First-principles data

crystal  symmetry  case  theory  remark  result
Y4CuSn8  Pmm2  Lu substituting for Y (site 2 of 4), 1 in 8  rev-vdW-DF2  doubtful  electronic DOS in a window of about ±0.4 eV centered on the Fermi energy 0.373 states/eV per atom
Hf2NbTe6  No. 12  -  BEEF-vdW  -  electronic DOS in a window of about ±0.4 eV centered on the Fermi energy 0.513 states/eV per atom
ordered Zr0.75Ti0.25Sb0.5As0.5  No. 156  neutral Ti-on-As antisite defect (next to 3 Ti and 3 Zr), 32-atom host supercell, chemical potentials taken from the elemental phases  PET-MAD-S 1.6 (machine-learned potential)  -  ΔEf 4.04 eV
Zr3SSe5  No. 8  -  GW (G₀W₀@r2SCAN)  -  calculated E_gap 1.22 eV
InGaAs2  R-3m  (11-20) surface, 5.8 Å film  HSE06 hybrid DFT  doubtful: it includes the strain energy of another functional's geometry  surface energy per unit area 0.50 J m-2
(110)-oriented ordered AlP0.5As0.5 surface  No. 122  slab thickness = 7.9 Å  HSE06 hybrid DFT  -  calculated E_gap 1.95 eV
HfPt3Se5Te3  No. 156  neutral Se vacancy (site 2 of 5), 36-atom host supercell, chemical potentials taken from the elemental phases  r2SCAN+D3(BJ)  -  ΔEf 2.07 eV
Mn2Rh9Ni  No. 123  Co replacing Ni, on 1 of 4 sublattice sites  DFT (PBEsol)  doubtful  electronic DOS in a window of about ±0.4 eV centered on the Fermi energy 1.228 states/eV per atom; spin polarization P close to the Fermi level 26.13 %; total spin moment ms of the cell 11.62 Bohr magnetons; maximum local spin moment 2.663 Bohr magnetons
MgSnO2  No. 25  2D sheet, 2 layers thick  rVV10  -  cleavage energy 0.38 J m-2
CaIrGaAl  R3m  (11-20) surface, 17.1 Å film  MACE-MPA-0 (machine-learned potential)  -  surface energy per unit area 0.99 J m-2
TiTaCu2Ge4  P4mm  neutral Ta vacancy, 32-atom cell  r2SCAN meta-GGA  -  electronic DOS in a window of about ±0.4 eV centered on the Fermi energy 0.360 states/eV per atom
YPt9Ga2  No. 123  neutral Pt vacancy (site 2 of 4), 24-atom host supercell, chemical potentials taken from the elemental phases  DFT (PBEsol)  -  ΔEf 1.26 eV
MgCdS2  Pmmn  (010) surface, 15.9 Å film  DFT-LDA  -  ionization potential 5.52 eV
HfPd4Zn5  P4/mmm  (110) surface, 8.7 Å film  r2SCAN+SOC  -  work function 4.55 eV
Ta4AuC2As  No. 187  Si replacing As, on 1 of 4 sublattice sites  MS0  doubtful: it includes the strain energy of another functional's geometry  substitution energy 0.60 eV
LaRu2GeN  No. 63  -  HSEsol  -  calculated E_gap 0.00 eV